DFT results

## tetragonal Sc$_{2}$MgCrC (P4/mmm)
r2SCAN results
magnitude of e²qQ/h at the Mg site: 1.28 MHz
highest-frequency Mg NQR line: 0.384 MHz
EFG tensor eigenvalue V$_{zz}$ for Cr: -12.2 ×10²¹ V/m²
η$_{Q}$(Cr): 0.00
magnitude of e²qQ/h at the Cr site: 44.1 MHz
highest-frequency Cr NQR line: 22.0 MHz